DFT results

According to rev-vdW-DF2, an ordered monolayer of the aminosilane C12H29NSi (O-H* + R-SiMe2(NMe2) → O-SiMe2R* + HNMe2, R = octyl) on α-Al2O3(1-102) (hydroxylated, terminal OH 4.1/nm², bridging OH 4.1/nm²) (remark: not checked against measurements; a small difference, which magnifies errors) has a reaction energy per added molecule (on going from 2.05 to 2.74 per nm², negative if favourable) of -0.8 eV.
According to rev-vdW-DF2, an ordered monolayer of the alcohol C10H5F17O (R-OH → RO* + H*, R = 1H,1H,2H,2H-perfluorodecyl, H* on a surface anion) on bare monoclinic HfO2(001) (remark: not checked against measurements; the surface may rebuild to a lower form; a small difference, which magnifies errors) has a reaction energy per added molecule (on going from 2.53 to 3.79 per nm², negative if favourable) of -2.3 eV.
According to BEEF-vdW on rev-vdW-DF2 geometries, an ordered monolayer of the alcohol C8H18O (R-OH → RO* + ½ H2, R = octyl) on (111) face of bare silver (remark: not checked against measurements; a small difference, which magnifies errors) has a reaction energy per added molecule (on going from 3.97 to 4.63 per nm², negative if favourable) of -0.2 eV and a reaction energy per added molecule (on going from 4.63 to 5.56 per nm², negative if favourable) of 1.4 eV.
At the rev-vdW-DF2 level, an ordered monolayer of the silanetriol C10H7F17O3Si (O-H* + R-Si(OH)3 → O-Si(OH)2R* + H2O, R = 1H,1H,2H,2H-perfluorodecyl) on hydroxylated rutile SnO2(110), with 4.7 terminal OH and 4.7 bridging OH per nm² (remark: not checked against measurements; sensitive to the slab's thickness; the silanes aren't cross-linked; a small difference, which magnifies errors) shows a reaction energy per added molecule (on going from 2.33 to 3.11 per nm², negative if favourable) of -1.3 eV.
At the optB88-vdW on rev-vdW-DF2 geometries level, an ordered monolayer of the amine C6H7N (R-NH2 → RNH2*, R = phenyl) on bare rutile TiO2(110) (remark: not checked against measurements; sensitive to the slab's thickness; a small difference, which magnifies errors; at one density or more, not every molecule is bonded to the surface) shows a reaction energy per added molecule (on going from 3.49 to 5.23 per nm², negative if favourable) of -0.7 eV.
According to r2SCAN+rVV10 on rev-vdW-DF2 geometries, an ordered monolayer of the phosphonic acid C7H9O3P (R-PO(OH)2 → RPO3H* + ½ H2, R = benzyl) on (110) face of bare tungsten (remark: not checked against measurements; a small difference, which magnifies errors) has a reaction energy per added molecule (on going from 3.54 to 4.04 per nm², negative if favourable) of -3.5 eV and a reaction energy per added molecule (on going from 4.04 to 4.72 per nm², negative if favourable) of -2.6 eV.
According to BEEF-vdW on rev-vdW-DF2 geometries, an ordered monolayer of the carboxylic acid C12H22O2 (R-COOH → RCOO* + H*, R = undec-10-enyl, H* on a surface anion) on bare GaN(10-10) (remark: not checked against measurements; a small difference, which magnifies errors) has a reaction energy per added molecule (on going from 2.43 to 3.04 per nm², negative if favourable) of -3.8 eV and a reaction energy per added molecule (on going from 3.04 to 4.06 per nm², negative if favourable) of -2.7 eV.